formula & system & functional & remark & result \\
\hline
low-cristobalite SiO$_2$(101) carrying 4.9 single silanol (≡Si–OH) sites per nm² & etch step (*O)2GeF2 + HF(g) + H2O(g) → (*O)GeF3 + *OH + H2O(g) (HF breaking the Ge-O back bond, with H2O as the proton's relay; once the site has reacted with 1 HF; Ge in place of the reacting Si atom), 1.63 nm² surface cell & HSE06-D3(BJ)//r²SCAN+rVV10 with a ωB97M-V cluster correction & r2SCAN+rVV10 missed its lab check on barriers; the saddle may be that of another motion & activation barrier (from the adsorbed state) 0.87 eV; transition-state energy (relative to the separated reactants) -0.48 eV; reverse barrier (from an intermediate) 0.56 eV; overall barrier (largest rise from any state to a later one, desorption included) 1.15 eV \\
F-terminated Si(100)-(2×1), one F per dimer atom & etch step (*Si)2(*SiF)SiF + HF(g) → (*Si)2SiF2 + *SiHF (HF breaking the Si-Si dimer bond), 1.18 nm² surface cell & RPBE//r²SCAN+rVV10 & r2SCAN+rVV10 missed its lab check on barriers & activation barrier (from the adsorbed state) 1.50 eV \\
bare germanium (001) wafer surface, 2×1 reconstructed & reaction Si2Cl6(g) → Si2Cl5* + Cl* (dissociative adsorption; the two halves go to facing atoms of two dimer rows) at whichever two nearby dimer atoms give the lowest path (bare Ge and bare Ge), 2.56 nm² surface cell & r²SCAN+rVV10 & this method missed its lab check on barriers & activation barrier (from the start of the path) 0.11 eV; transition-state energy (relative to the separated reactants) -0.49 eV; reverse barrier 1.02 eV; overall barrier (largest rise from any state to a later one) 0.11 eV \\
β-Si$_3$N$_4$(0001) slab with 6.0 NH$_2$ and 6.0 NH surface sites per nm² & reaction N-H* + Y(MeCp)3 → N-Y(MeCp)2* + MeCpH (first ligand exchange), 1.50 nm² supercell & HSE06-D3(BJ)//r²SCAN+rVV10 with a ωB97M-V cluster correction & r2SCAN+rVV10 missed its lab check on barriers & activation barrier (from the adsorbed state) 2.00 eV; transition-state energy (relative to the separated reactants) 0.80 eV; reverse barrier (from the adsorbed products) 0.96 eV; overall barrier (largest rise from any state to a later one, desorption included) 2.00 eV \\